Calculated properties

Q: What does HSE06 hybrid DFT give for the (001) LuBiO₄ surface (P2/c) (10.8 Å film)?
A: The electron affinity is 6.03 eV.